r²SCAN+rVV10//rev-vdW-DF2 run on MoF3/Mo(321) (remark: the same calculation in rev-vdW-DF2 missed its lab check on binding energies; some starts fell apart, so it may be short-lived) finished: ΔG_ads (harmonic approximation, 200 °C, 10 Pa) = -3.86 eV, ΔG_ads (harmonic approximation, 300 °C, 10 Pa) = -3.57 eV, ΔG_ads (harmonic approximation, 400 °C, 10 Pa) = -3.29 eV
PBEsol on r²SCAN+rVV10 geometries run on a free-standing (112) film of 6 cation layers cut from anatase (I41/amd) TiO2, with 1 × (O added as a peroxide) on each face per 29 Å² cell (remark: not checked against measurements) finished: E_surf (mean of both faces, relative to the crystal and free O2 at 0 K) = 0.99 J m⁻², chemisorption energy per O from O2 as a peroxo species on the bare film (negative when favoured) = 0.203 eV, magnitude of the vacuum potential step across the slab = 0.01 eV